formula	case	theory	result
an isolated pair of neutral Na and Si atoms	lowest electronic state found, positive if the Si end is positive	scalar-relativistic r²SCAN	dipole moment (0.8 Å apart) -1.25 D; dipole moment (0.9 Å apart) -1.37 D; dipole moment (1 Å apart) -1.45 D; dipole moment (1.1 Å apart) -1.53 D; dipole moment (1.2 Å apart) -1.66 D; dipole moment (1.3 Å apart) -1.89 D
gaseous PMe2(OSiMe3)	-	PBE0-D3(BJ)	dipole moment 0.40 D; HOMO energy -6.24 eV; calculated HOMO-LUMO gap 6.02 eV; zero-point energy 501.1 kJ/mol; standard entropy at 298 K 475 J/(mol K); harmonic wavenumber of the strongest infrared band 975 cm-1
free pair of neutral rhodium and hafnium atoms	lowest electronic state found, positive if the Hf end is positive	scalar-relativistic r²SCAN	dipole moment (0.8 Å apart) 3.12 D; dipole moment (0.9 Å apart) 2.24 D; dipole moment (1 Å apart) 2.51 D; dipole moment (1.1 Å apart) 2.34 D; dipole moment (1.2 Å apart) 1.74 D; dipole moment (1.3 Å apart) 0.66 D
free pair of neutral helium and cadmium atoms	lowest electronic state found, positive if the Cd end is positive	scalar-relativistic r²SCAN	dipole moment (1.3 Å apart) -3.94 D; dipole moment (1.4 Å apart) -3.62 D; dipole moment (1.5 Å apart) -3.28 D; dipole moment (1.6 Å apart) -2.94 D; dipole moment (1.8 Å apart) -2.30 D; dipole moment (2 Å apart) -1.72 D
free pair of neutral vanadium and rhodium atoms	lowest electronic state found, positive if the Rh end is positive	scalar-relativistic r²SCAN	dipole moment (0.6 Å apart) -2.56 D; dipole moment (0.7 Å apart) -2.11 D; dipole moment (0.8 Å apart) -2.03 D; dipole moment (0.9 Å apart) -2.25 D; dipole moment (1 Å apart) -2.51 D; dipole moment (1.1 Å apart) -2.55 D
gaseous ZrH(NMe2)3	-	PBE0-D3(BJ)	dipole moment 2.25 D; HOMO energy -6.14 eV; calculated HOMO-LUMO gap 5.85 eV; zero-point energy 655.4 kJ/mol; standard entropy at 298 K 526 J/(mol K); harmonic wavenumber of the strongest infrared band 2975 cm-1
gaseous RhOCp	-	ωB97X-D3(BJ)	dipole moment 5.17 D
gaseous ZnH(NH2)	-	PBE0-D3(BJ)	dipole moment 0.82 D; HOMO energy -6.85 eV; calculated HOMO-LUMO gap 6.47 eV; zero-point energy 81.0 kJ/mol; standard entropy at 298 K 260 J/(mol K); harmonic wavenumber of the strongest infrared band 325 cm-1